When Al2Zn4TiSc in P4/mmm is calculated with PET-OMat-S (machine-learned potential) (remark: without LO-TO splitting), the highest phonon wavenumber at q = 0 (without LO–TO splitting) is 271 1/cm.